Simulation summary

1. single Sc impurity atom in fluorosilicate glass (FSG) (SiOF) with 7% F, charge 0 e, most stable site in each amorphous cell, cell-averaged: PBEsol on r²SCAN geometries (remark: not checked against measurements; the glass is a bond-switching model) heat of solution relative to bulk Sc 1.03 eV, E_sol (ref. free Sc atom) -3.50 eV
2. a-InGaZnO (In:Ga:Zn = 1:3:6), O atom (bonded to 2 In and 2 Zn; 2.54 Å from the defect) at an O vacancy holding two H (charge +2; as one H on metal and a hydroxyl; the missing O was bonded to 3 In and 1 Zn; nearest metals In at 2.2 Å, In at 2.4 Å, Zn at 2.5 Å, In at 3.1 Å and In at 3.2 Å): HSE06 on r²SCAN geometries (remark: such values missed their lab check; a learned potential made the glass) ¹⁷O C_Q -2.63 MHz
3. Na at the Cu(111)/TiN(111) coincidence interface with N-terminated TiN, solute coverage 1 atom per 0.66 nm², 4:3 coincidence cell, 30° rotation, TiN strained -2.4% and -2.4%: r2SCAN meta-GGA (remark: not checked against measurements; an idealized interface, with no sites tried inside the TiN; the two sides sheared, so it depends on the coverage) solute segregation energy to the free TiN fracture surface relative to a substitutional site in bulk Cu (negative if bound) -4.51 eV
4. cubic In2O3, defect pair of interstitial oxygen and titanium incorporated on the indium sublattice, charge +2, spin 1/2, on the In site with 6 O at a mean 2.19 Å, about C1 symmetry, nucleus: O with 1 O at 1.31 Å, 1 Ti at 2.09 Å and 1 In at 2.29 Å, 1.31 Å from the atom with the most spin: DD-PBE0 on HSE06 geometries ¹⁷O Fermi contact term -35.7 MHz, anisotropic ¹⁷O hyperfine coupling constant b (A∥ = a + 2b) -74.0 MHz, ¹⁷O nuclear quadrupole coupling e²Qq/h -13.7 MHz, net unpaired spin inside the atomic Voronoi polyhedron 0.415 electrons
5. Ru(10-10) slab, initially bare, with H surface coverage of 26.2 atoms per square nanometre, 0.92 nm² surface cell: r²SCAN+rVV10 (remark: r2SCAN+rVV10's magnetism here may be an artefact) Bader charge state (average net charge) of newly added H attached to 1 Ru -0.08 e, mean H-Ru bond length for added H bonded to 1 Ru 1.595 Å
6. sixth transition state in the aqueous cleavage of the Si-N bond of Si(NH2)3-N(CH3)SiH3 (a cluster model of SiCN) by HF with H3O⁺, 3 further explicit waters, etchant at 1 mol/L, its parts already together, associative path; at this point: H transfer: B3LYP-D4/C-PCM Si-N bond distance (bond to the leaving group) 1.992 Å, magnitude of the imaginary frequency ν‡ 992 1/cm
7. TiAlN2 (I41/amd), sulfur interstitial migration, in its stable configuration S displaces N and occupies its site, in the direction of fastest diffusion, which lies in the (001) plane: r²SCAN + harmonic transition-state theory (remark: not checked against measurements; the small cell strains the interstitial, raising its energy; the small cell strains the saddle, raising its energy; one saddle of the network is mostly a move of host atoms, with an assumed prefactor; a lower path may have been missed; most of the impurity would be trapped at vacancies, so a measured diffusivity would be lower) log10 of the diffusion coefficient in m²/s at 100 °C -55.3, log10 of the diffusion coefficient in m²/s at 400 °C -33.8, log10 of the diffusion coefficient in m²/s at 800 °C -23.7, effective activation energy of diffusivity, −kB d(ln D)/d(1/T), at 400 °C 3.59 eV, log10 D0 (D0 in m²/s, T = 400 °C) -7.0
8. short-circuited TaN(111)/Hf0.5Zr0.5O2(001)/TaN(111) capacitor with a polar Pca2_1 film and Ta-terminated electrodes, 8 cation planes thick, ordered alloy, rock-salt TaN strained to fit the film, abrupt single-domain model, polarization counted from cubic fluorite, with 1/2 O removed and 1/2 N added for each outermost cation at its top interface, polarized away from the top interface: PBEsol on r²SCAN+rVV10 geometries (remark: not checked against measurements; an electrode reconstructed; an electrode reconstructed in the reference capacitor; includes any change in the interface's reconstruction) energy change from the stoichiometric interface (relative to O2 and N2 at 0 K, uncorrected) 0.78 eV per O replaced
9. NiSi2 (Fm-3m), added Pt atom, having taken the site of one Ni, which it pushed off: r²SCAN + defect scattering theory (remark: not checked against measurements; the real crystal may never be dilute in its defects; less reliable, as a host atom has left its site) dilute-limit defect resistivity per at.% 16.7 μΩ cm per at.%
10. fluorinated hexagonal (wurtzite) ZnO(10-10) with a surface F density of 11.9 nm⁻², F atom (bonded to 3 Zn of the surface) of reacted F2 (split into 2 × F (on Zn)), at a coverage of 0.75/nm²: r²SCAN ΔSCF on r²SCAN+rVV10 geometries (remark: its lab check passed, but had no case like this; the surface is metastable, as it has a lower form; other products may be lower) binding energy Eb of the fluorine 1s level with respect to the vacuum level of the surface without adsorbates (calibrated to one measured line) 691.94 eV
11. amorphous In-Ga-O with In:Ga = 2:1, In atom (bonded to 5 O; 3.01 Å from the defect) at an O vacancy (charge 0; the missing O was bonded to 2 In and 1 Ga; nearest metals Ga at 1.7 Å, In at 1.9 Å, In at 2.4 Å, In at 3.0 Å and Ga at 3.1 Å): HSE06 on r²SCAN geometries (remark: such values missed their lab check, which had only other elements; a learned potential made the glass; the sign means little, as η is near 1) ¹¹⁵In quadrupolar coupling constant C_Q -220 MHz
12. N at the O site near the SiO2-on-Al0.25Ga0.75N polar-face interfaces, interface 2 between Al0.25Ga0.75N (N face, (000-1)) and amorphous SiO2, 1.2 Å into the SiO2, 2 Si nearest neighbours: r2SCAN meta-GGA (remark: one site in one model; shallow levels aren't counted; includes a wider rearrangement of the stack) equilibrium trap charge state with the Fermi level at Ev of Al0.25Ga0.75N 2 e, q (EF at Al0.25Ga0.75N CBM) -1 e
13. HfO2 (Pca21), indium incorporated on the hafnium sublattice, Q = +1, S = 1, ~C1: r²SCAN on HSE06 geometries (remark: a lower, rearranged state exists; the electron may be partly the host's own) total spin population on the Hf atoms -0.07 electrons, total spin population on the In atoms 0.00 electrons, total spin population on the O atoms 2.08 electrons
14. the gas-phase addition CrO2Cl2 + SiH2Cl2 → CrO(SiH2ClO)Cl3: ωB97M-V//ωB97X-D3(BJ) (remark: not checked against measurements) enthalpy change from reactants to products at 298 K 75.9 kJ/mol, Gibbs free energy of the products relative to the reactants at 100 °C and 1 bar 137.7 kJ/mol, Gibbs free energy of the products relative to the reactants at 200 °C and 1 bar 155.3 kJ/mol, Gibbs free energy of the products relative to the reactants at 300 °C and 1 bar 172.8 kJ/mol, Gibbs free energy of the products relative to the reactants at 400 °C and 1 bar 190.3 kJ/mol
15. cubic Y2O3, defect pair of interstitial oxygen and hafnium incorporated on the yttrium sublattice, charge -1, on the Y site with 6 O at 2.25 to 2.33 Å, atom: Y with 7 O at 2.24 to 2.46 Å, 2.3 Å from the defect: r²SCAN ΔSCF (remark: such values missed their lab check, which had only other elements) ΔEB(Y 3d) relative to the same site in the perfect lattice -0.33 eV, Y 3d binding energy minus its site-averaged value in the defect-free lattice -0.36 eV, initial-state component of the yttrium 3d XPS chemical shift, referenced to the same crystallographic site in the defect-free host -0.31 eV, final-state term of the Y 3d CLS (referenced to the equivalent site in the defect-free bulk) -0.02 eV
16. theta-Al2O3, interstitial nitrogen atom, in the energetically most favorable arrangement on its migration route: r2SCAN meta-GGA (remark: not checked against measurements) relaxation volume in charge state -1 with the Fermi level at the valence band maximum 8.8 Å^3, relaxation volume of the defect with charge -1, electron chemical potential at the CBM 1.6 Å^3
17. OH/NH-terminated β-Si3N4(0001) (6.0 OH/nm², 6.0 NH/nm²), etch step (*N)2Si(OH)2 + H2O(g) + H2O(g) → (*N)Si(OH)3 + *NH + H2O(g) (H2O breaking the Si-N back bond, with a second H2O as the proton's relay; once the site has reacted with 1 H2O; the site also has a dative bond to *NH2), 1.50 nm² surface cell: r²SCAN+rVV10 (remark: the saddle covers only part of the step; the surface is metastable, as it has a lower form) Si-O distance at the transition state (a bond that the reaction forms) 1.86 Å, O-H distance at the transition state (a bond that the reaction forms) 1.08 Å, N-H distance at the transition state (a bond that the reaction forms) 1.36 Å, O-H bond length at the saddle point, shorter of two broken bonds 1.20 Å, O-H distance at the TS (longer of the two bonds cleaved) 1.37 Å, scissile Si–N bond length in the transition structure 2.02 Å
18. GaSb (F-43m), fully relaxed (110)[001] shear deformation: RPBE (remark: not checked against measurements) shear strain (engineering) at peak stress 28 %
19. non-polar orthorhombic (Pbcn) HfO2 with Sc on 3.12% of the cation sites and P on 3.12% of the cation sites, stress-free, one quasi-random Hf30ScPO64 cell: r²SCAN+rVV10 Sc effective coordination number 5.9, mean bond length around Sc 2.100 Å, Hf effective coordination number 5.7, mean bond length around Hf 2.076 Å, P effective coordination number 4.0, mean bond length around P 1.582 Å
20. Al in place of Si at the coincidence phase boundary where Si-terminated NiSi2(111) meets Si-terminated 3C-SiC(111), substitutional on Si (1.1 Å from the interface plane, one solute per 1.13 nm²), 9:13 commensurate cells, misorientation 13.9°, SiC strains 2.9% and 2.9%: r2SCAN meta-GGA (remark: not checked against measurements; an idealized interface, with no sites tried inside the SiC) E_seg relative to a substitutional site in bulk NiSi2 (negative if bound) 0.85 eV
21. 2-atom Al cluster on bare C54-TiSi2(001), minimum-energy configuration found, non-reacted with the surface: r²SCAN+rVV10 (remark: this method missed its lab check; the thin slab distorts; the surface is metastable, as it has a lower form) E_form per atom (vs. bulk metal) 0.05 eV, E_bind per atom, free-atom reference (positive = stable) 3.69 eV
22. polar Pca2₁ phase of ZrO2 with 6.25 cat.% Ga and compensating vacancies on 1.56% of O sites, film orientation (001), 0% biaxial strain, single quasi-random Zr30Ga2O63 supercell, lowest unconstrained path located for switching 32 formula units: DFT-LDA (remark: not checked against measurements) ΔEsw (switching barrier) 24.4 meV per formula unit
23. F diffusion along the Σ11 (113)[1-10] symmetric tilt grain boundary in fcc Rh: RPBE (remark: the same calculation in r2SCAN missed its lab check) E_seg relative to the most stable bulk Rh site (negative = bound) -0.73 eV
24. the fifth intermediate in the aqueous cleavage of the Si-N bond of SiF2-NH in the ring SiF2NH(SiH2NH)2 (a cluster model of silicon nitride) by water (helped by H3PO4), 3 further explicit waters, etchant at 1 mol/L, associative path; at this point: adduct: B3LYP-D4/C-PCM Si-N bond distance (bond to the leaving group) 1.987 Å, Si-O bond length (entering group) 1.627 Å, angle between the newly formed bond and the leaving-group bond 92 deg
25. CuInP2S6-type monolayer of AgBiP2Se6 at the transition state of uniform reversal with its dipole like the polar form's, dipole pointing up, out-of-plane field D/ε0, positive pointing up, clamped ions: r²SCAN+rVV10 (remark: not checked against measurements) energy relative to its polar form at 2 V/nm 3.75 meV per 10-atom cell
26. Si(100)-(2×1):H,OH with one of each on every dimer and all OH along the same edge of the row, C atom (in a molecule with no bond to the surface; bonded to 3 H and Si; one of 6 alike) of intact adsorbed SiMe3(NHSiMe3), at a coverage of 0.85/nm²: HSE06 ΔSCF on r²SCAN+rVV10 geometries (remark: its lab check passed, but had no case like this; the surface is metastable, as it has a lower form) binding energy Eb of the carbon 1s level with respect to the vacuum level of the surface without adsorbates (calibrated to one measured line) 288.93 eV
27. interstitial C near the interface of amorphous HfO2 on amorphous InGaZn4O7, 1.1 Å into the amorphous InGaZn4O7 from interface 2, bonded to 3 O at charge +4, bonded to 1 In + 2 O at charge 0: HSE06 hybrid DFT (remark: one site in one model; a metastable level; the glass itself may hold the carrier; its depth differs with its charge; this method missed its lab check) +3/+2 trap level above the valence band edge of amorphous InGaZn4O7 2.07 eV, trap depth below the conduction band of amorphous InGaZn4O7, +3/+2 transition 0.40 eV, +3/+2 trap level above the valence band edge of amorphous HfO2 2.10 eV, trap depth below the conduction band of amorphous HfO2, +3/+2 transition 3.46 eV
28. GaAs (F-43m), Li_i at the core of the undissociated screw dislocation, Burgers vector 1/2⟨110⟩, line along ⟨110⟩, core structure: glide set, reconstructed with a double period, one defect per 16.0 Å of line: HSE06 on r²SCAN geometries (remark: not checked against measurements) equilibrium charge state q at the dislocation core for EF = E_VBM + Eg/2 0.00 e, stable q (bulk site, EF − EV = Eg/2) 1 e, ε(+1/0) − E_VBM,bulk at the core 0.62 eV, ε(0/-1) − E_VBM,bulk at the core 0.78 eV
29. single platinum adatom at the B-type step edge, with its triangular microfacet, on titanium (0001): transition-state theory on PBEsol (remark: the same calculation in r2SCAN+rVV10 missed its lab check on barriers) interlayer mass-transport rate per path, hopping mechanism, downward, at 25 °C 7.6e-14 s⁻¹, interlayer mass-transport rate per path, hopping mechanism, downward, at 100 °C 9.7e-09 s⁻¹, interlayer mass-transport rate per path, hopping mechanism, downward, at 250 °C 0.0065 s⁻¹, interlayer mass-transport rate per path, hopping mechanism, downward, at 400 °C 11 s⁻¹
30. gaseous Mo(CH3O)2Cl3: ωB97M-V//ωB97X-D3(BJ) spin multiplicity of the ground state 2
31. gaseous Ta(O)H, name: hydridooxotantalum: r²SCAN-D4//ωB97X-D3(BJ) (remark: not checked against measurements; a ground state's spin is unsure; lacks much of the ion's spin-orbit lowering) EA_adiab 1.19 eV
32. HfZrO4 (Pc), C on O's site next to Y on Hf's site, polar orthorhombic phase, Hf and Zr in alternate (001) planes, charge -1, on the O site with 2 Hf at 2.12 to 2.24 Å and 2 Zr at 2.15 to 2.26 Å, atom: Y with 7 O at 2.22 to 2.98 Å and 1 C at 2.45 Å, part of the defect: HSE06 ΔSCF on r²SCAN geometries (remark: such values missed their lab check, which had only other elements) Y 3d core-level binding energy shift relative to substitutional Y on the Hf site in charge state -1 0.15 eV